Computed values

VFe14Ga [Cmmm, No. 65] by DFT (r2SCAN) → mean Bader basin volume (V) 10.3 Å³, mean Bader basin volume (Fe) 11.9 Å³, mean Bader basin volume (Ga) 13.3 Å³
Co5Ni5Pt2 [C2/m, No. 12] by DFT (r2SCAN) → mean Bader basin volume (Co) 10.4 Å³, mean Bader basin volume (Ni) 10.8 Å³, mean Bader basin volume (Pt) 16.3 Å³
Ba2FeNbO6 [P63/mmc, No. 194] by r2SCAN+U → mean Bader basin volume (Ba) 21.7 Å³, mean Bader basin volume (Fe) 7.6 Å³, mean Bader basin volume (Nb) 8.9 Å³, mean Bader basin volume (O) 13.0 Å³
Sc8NiCu2 [C2/m, No. 12] by DFT (r2SCAN) → mean Bader basin volume (Sc) 14.7 Å³, mean Bader basin volume (Ni) 36.7 Å³, mean Bader basin volume (Cu) 33.4 Å³
CeCo4B4 [P42/nmc, No. 137] by DFT (r2SCAN) → mean Bader basin volume (Ce) 15.9 Å³, mean Bader basin volume (Co) 10.1 Å³, mean Bader basin volume (B) 8.2 Å³
CoRh2Ir [Cm, No. 8] by DFT (r2SCAN) → mean Bader basin volume (Co) 10.2 Å³, mean Bader basin volume (Rh) 13.8 Å³, mean Bader basin volume (Ir) 15.4 Å³
SrLaAl3O7 [Cmm2] by DFT (r2SCAN) → mean Bader basin volume (Sr) 16.9 Å³, mean Bader basin volume (La) 18.8 Å³, mean Bader basin volume (Al) 3.5 Å³, mean Bader basin volume (O) 16.7 Å³
RbGaZrCl6 [P-31c, No. 163] by r2SCAN+rVV10 → mean Bader basin volume (Rb) 28.7 Å³, mean Bader basin volume (Ga) 23.5 Å³, mean Bader basin volume (Zr) 11.7 Å³, mean Bader basin volume (Cl) 35.0 Å³